{"compound": "Sc2TiN3", "space_group": "P-3m1", "method": "DFT-PBEsol", "volume [Å³ per atom]": 10.4}
{"compound": "La3AlP", "space_group": "Cmcm", "method": "DFT (r2SCAN)", "volume [Å³ per atom]": 32.4}
{"compound": "Mo4Rh3B4", "space_group": "Fmmm", "method": "DFT-PBE", "volume [Å³ per atom]": 12.1}
{"compound": "Cs2SiI6", "space_group": "Fm-3m", "method": "r2SCAN+rVV10", "volume [Å³ per atom]": 40.7}
{"compound": "BaIn4I6", "space_group": "C2/m", "method": "r2SCAN+rVV10", "volume [Å³ per atom]": 44.4}
{"compound": "CuPSe", "space_group": "Cmc21", "method": "DFT (r2SCAN)", "volume [Å³ per atom]": 19.3}
{"compound": "Na3TmHg2Pb2", "space_group": "Pn-3m", "method": "DFT (r2SCAN)", "volume [Å³ per atom]": 25.1}
{"compound": "K2PbCl6", "space_group": "P-3", "method": "r2SCAN+rVV10", "volume [Å³ per atom]": 27.6}
{"compound": "RbLa(CN2)2", "space_group": "R-3m", "method": "r2SCAN+rVV10", "volume [Å³ per atom]": 18.7}
{"compound": "SrMnInH6", "space_group": "F-43m", "method": "DFT (r2SCAN)", "volume [Å³ per atom]": 9.6}
{"compound": "Cd3AsSeCl", "space_group": "Cm", "method": "DFT (r2SCAN)", "volume [Å³ per atom]": 29.2}
{"compound": "Pd2GeAs", "space_group": "P-6m2", "method": "DFT (r2SCAN)", "volume [Å³ per atom]": 17.1}